elementary step CH₃CH(CH₃)OH* → CH₃C(CH₃)OH* + H* over Ru(0001) in the presence of 1.3 adsorbed PhEt molecules per nm², 1.59 nm² cell, PhEt: ethylbenzene | rev-vdW-DF2 (remark: this method missed its lab check on clean surfaces' barriers) | barrier height from the adsorbed reactant to the transition state 0.76 eV
gas-phase ligand exchange Ti(CH3)CpCl2 + Al(CH3)3 → Ti(CH3)2CpCl + Al(CH3)2Cl | transition-state theory with Eckart tunneling on ωB97M-V//ωB97X-D3(BJ) (remark: not checked against measurements; overstated, as the saddle lies below the reactants) | log10 of the high-pressure-limit rate constant (cm³ molecule⁻¹ s⁻¹) at 100 °C -15.9 | log10 of the high-pressure-limit rate constant (cm³ molecule⁻¹ s⁻¹) at 200 °C -15.8 | log10 of the high-pressure-limit rate constant (cm³ molecule⁻¹ s⁻¹) at 300 °C -15.8 | log10 of the high-pressure-limit rate constant (cm³ molecule⁻¹ s⁻¹) at 400 °C -15.7